Simulation summary

PBEsol ΔSCF on r2SCAN geometries predicts that the N-Sn pair ($\mathrm{N_{i}}$–$\mathrm{Sn_{Si}}$) in silicon (charge -1, atom: Sn with 4 Si at 2.55 to 2.61 Å, part of the defect) (remark: such values missed their lab check, which had only other elements; one k-point can split like atoms by about 0.3 eV) has a Sn 3d core-level binding energy shift relative to substitutional Sn on the Si site in charge state 0 of -0.10 eV.
LAK on r2SCAN geometries gives Si3Ge (P-4m2) with Al on 1.56% of the Ge sites (1.9×10²⁰ cm⁻³) (ordered alloy, periodic array of neutral dopants, at the undoped r2SCAN lattice, no spin-orbit coupling) (remark: not checked against measurements) a Fermi energy below the valence band edge for jellium doping of the pure host to the same hole density of 0.120 eV.
a mean-field microkinetic model on r2SCAN+rVV10//rev-vdW-DF2 (worse than guessing on published processes) gives thermal (plasma-free) ALD of Mo on Mo(110), MoOF$_4$ + NH$_3$ chemistry (doses: 10 Pa for 2 s then 100 Pa for 10 s, with 5 s purges) (remark: this model missed its lab check; saturation is unsure, as dense layers rebuild the surface; no growth of Mo, with solid MoN favoured; that may be false, as this functional puts deposition too far uphill) a net number of Mo atoms deposited per unit area per cycle at 100 °C of 0.00 atoms/nm², a net number of Mo atoms deposited per unit area per cycle at 200 °C of 0.00 atoms/nm² and a net number of Mo atoms deposited per unit area per cycle at 300 °C of 0.00 atoms/nm².
r2SCAN-D4//ωB97X-D3(BJ) predicts that the gas-phase electron-impact dissociative ionization e + Ru(CO)(PH$_3$) → Ru(CO)⁺ + PH$_3$ + 2e (remark: not checked against measurements; a ground state's spin is unsure) has a 0 K thermochemical limit for the reaction of 9.16 eV.
HSE06//r2SCAN+rVV10 gives initially clean GaAs(110) with 0.7 adsorbed HF molecules per nm² (periodic surface cell, 1.35 nm² in area) (remark: r2SCAN+rVV10 missed its lab check on level shifts) a valence band maximum of the slab's upper half relative to vacuum of -5.55 eV and a vacuum-referenced CBM projected on the upper half of the slab of -4.07 eV.
binary-encounter-Bethe (BEB) theory on Hartree-Fock orbitals with an ωB97M-V threshold predicts that gaseous RhCp(CO)(OH2) (name: aqua(carbonyl)(cyclopentadienyl)rhodium) (remark: not checked against measurements; Hartree-Fock's electronic state may differ from DFT's) has a peak electron-impact total ionization cross section (TICS) of 21.8 Å² and an electron kinetic energy at the ionisation cross-section peak (E$_{peak}$) of 80 eV.
r2SCAN+rVV10 gives single Na atom on S-deficient freestanding monolayer 1T-SnS$_2$, with a closest pair of S atoms removed from the top and bottom surfaces (at the saddle point for penetration through the sheet) a distortion energy of the sheet of 1.70 eV.
PBEsol predicts that the band of the C-H stretch of CH2 bonded to C and N (the lower in wavenumber of 2 such; one mode per cell) at the reacting site after the step O-H* + O-Hf(NEtMe)3* → (O)2Hf(NEtMe)2* + HNEtMe (earlier: Hf(NEtMe)4 binds at O-H and loses NEtMe as HNEtMe) on amorphous SiO$_2$ with 4.1 OH/nm² (computational cell 1.5 nm² in area) (remark: one small patch, and a learned potential made the glass; the product may have lower forms) has a d$_{avg}$ of the bonds involved in the stretching mode of 1.113 Å.